According to hybrid DFT (HSE06), the carbon–oxygen complex (C$_{Si}$–O$_{i}$) in 4H-SiC in P6$_{3}$mc, No. 186 (remark: C_Si–O_i can rearrange into a lower defect; shallow levels aren't counted) has a lowest stable net charge of 0 e.
At the DFT (r2SCAN) level, the (110) surface of ScIn(PO4)2 in I-4m2 (ending in 2 O over ScP, from the bulk band edges) shows an IP of 8.59 eV.